Calculated properties

1. HgTe in #136: Stillinger-Weber (force field) softest optical mode frequency at q = 0 (negative if unstable) 15.45 cm^-1
2. GeS2 in Fdd2, +1.6% uniaxial strain along [010], other dimensions held: DFT-PBEsol softest optical mode frequency at q = 0 (negative if unstable) 30.12 cm^-1
3. InBrI2 in P-1: HSE06+D3 softest optical mode frequency at q = 0 (negative if unstable) 20.18 cm^-1
4. Pb6SSe3Te2 in #25: SevenNet-0 (machine-learned potential) softest optical mode frequency at q = 0 (negative if unstable) -61.90 cm^-1
5. PtZrHfSe6 in #156: r2SCAN+D3(BJ) softest optical mode frequency at q = 0 (negative if unstable) 19.78 cm^-1
6. chalcopyrite GaAgSe2, +2.4% axial strain along [110] at fixed cross-section: hybrid DFT (HSE06) softest optical mode frequency at q = 0 (negative if unstable) 32.30 cm^-1
7. IrGe in P4/nmm: BLYP softest optical mode frequency at q = 0 (negative if unstable) 47.41 cm^-1
8. NiSe2 in #164: r2SCAN+rVV10 softest optical mode frequency at q = 0 (negative if unstable) 137.4 cm^-1
9. ordered CaSe0.5Te0.5 in #187: PBE0+SOC softest optical mode frequency at q = 0 (negative if unstable) 68.29 cm^-1
10. Ag2La2O5 in #12, biaxial ε∥ = -4.5%, (100) plane: DFT-PBEsol softest optical mode frequency at q = 0 (negative if unstable) 62.81 cm^-1
11. SbAlO2S in P4mm: DFT-PBEsol softest optical mode frequency at q = 0 (negative if unstable) 56.79 cm^-1, mean clamped-ion dielectric constant 8.028, zero-frequency electronic refractive index (directional average) 2.833, Δn (ne − no) -0.696
12. CuAuSrSi2 in #119: DFT-PBEsol softest optical mode frequency at q = 0 (negative if unstable) 73.00 cm^-1
13. D022-Mn3Ga in I4/mmm, +2% uniaxial strain along [001], other dimensions held: DFT-PBEsol softest optical mode frequency at q = 0 (negative if unstable) 161.0 cm^-1
14. Hg2Zn2SeTe3 in #156, biaxial ε∥ = -0.8%, (10-10) plane: DFT (r2SCAN) softest optical mode frequency at q = 0 (negative if unstable) 18.17 cm^-1
15. SnPd5Se2 in #139, biaxial ε∥ = -3%, (001) plane: r2SCAN+D3(BJ) softest optical mode frequency at q = 0 (negative if unstable) 64.75 cm^-1
16. HfZn5 in Cmmm: MACE-MPA-0 (machine-learned potential) softest optical mode frequency at q = 0 (negative if unstable) 81.90 cm^-1